First-principles data

MgCd2Te3 (space group Cc)
functional: HSE06
optical birefringence at a wavelength of 248 nm based on the HSE06 electronic structure: 0.142
n(248 nm, HSE06): 3.22

tetragonal CuCd2GaTe4 (space group #121)
functional: HSE06
optical birefringence at a wavelength of 248 nm based on the HSE06 electronic structure: 0.103
n(248 nm, HSE06): 2.95

Ga2Se5 (space group C2/m)
functional: HSE06
optical birefringence at a wavelength of 248 nm based on the HSE06 electronic structure: 1.740
n(248 nm, HSE06): 2.31

tetragonal GdSeF (space group #129)
functional: HSE06
optical birefringence at a wavelength of 248 nm based on the HSE06 electronic structure: 0.092
n(248 nm, HSE06): 3.17

pyrite-type SnN2
functional: HSE06
optical birefringence at a wavelength of 248 nm based on the HSE06 electronic structure: 0.000
n(248 nm, HSE06): 3.00